Computed values

SiN2 [Pa-3, cubic], Bi substitutional on Si, 1/16 substitution by DD-r2SCANH => computed widest band gap in the vicinity of the Fermi level 2.262 eV, computed HOMO-LUMO energy gap ΔE_HL 1.472 eV, net spin magnetisation per cell 1 μB, largest on-site spin moment 0.158 μB